SnSiSe3 [C2/m] by a photodiode's simulation (drift-diffusion, with HSE06's gap and carriers and r²SCAN+rVV10's spectrum) (remark: for evenly absorbed light, since the calculation absorbs none) → photodetector bandwidth 5.73 GHz, J_sat 1745.3 A/cm²